DFT results

Q: What does a mean-field microkinetic model on RPBE//rev-vdW-DF2 (worse than guessing on published processes) give for Mo thermal ALD on Mo(110) with Mo(PF3)6 as the precursor and (CH3)3CNH2 as the co-reactant (doses: 10 Pa for 2 s then 100 Pa for 10 s, with 5 s purges) (remark: this model missed its lab check; no growth of Mo, with solid Mo2C favoured; that may be false, as this functional puts deposition too far uphill)?
A: The net growth per cycle (GPC) of Mo at 200 °C is 0.00 atoms/nm², the net growth per cycle (GPC) of Mo at 300 °C is 0.00 atoms/nm² and the net growth per cycle (GPC) of Mo at 400 °C is 0.00 atoms/nm².